When Al_2 adsorbed on NH-for-N substituted TiN(111) (the next N layer fully replaced by NH) (unreacted with the surface) is calculated with r2SCAN+rVV10 (remark: this method missed its lab check; an idealized termination), the energy of the heaped or upright form less the flat-lying form is 1.45 eV.

When Oᵢ-Zr_Si in α-quartz SiO₂ in P3₂21, trigonal (charge +2, spin 1, about C1 symmetry, nucleus: O with 2 Si at 1.62 Å, 2.85 Å from the atom with the most spin) is calculated with r2SCAN on HSE06 geometries, the electric quadrupole interaction constant eQV_zz/h of O-17 is -5.05 MHz and the net unpaired spin inside the atomic Voronoi polyhedron is 0.014 electrons.

When the reaction Mn(py)* + 2 Cl* → Mn vacancy + MnCl2(py)(g) (py = pyridine) at a top Mn atom (originally bonded to 5 Cl) on MnCl₂ (101̄4) (1.58 nm² surface cell) is calculated with rev-vdW-DF2//r2SCAN+rVV10 (remark: not checked against measurements), the etch product desorption energy is 2.26 eV.

We ran HSE06-D3//r2SCAN+rVV10 on SiH₄ on a clean silicon (100) surface, p(2×2) reconstruction with asymmetric (buckled) dimers (coverage 0.85 per nm², reacted: split into SiH3 (on Si) and H (on Si), 1 Si-H bond opened) (remark: the same calculation in r2SCAN+rVV10 missed its lab check; other products may be lower) and found that its adsorption energy with surface reaction, referenced to the gas-phase molecule (exothermic negative) is -1.99 eV.